Calculated properties

According to HSE, La2CuAl3 in No. 8 has a formation energy per atom of -0.49 eV atom⁻¹. According to r²SCAN, In4As2NP in No. 8 has a formation energy per atom of -0.17 eV atom⁻¹.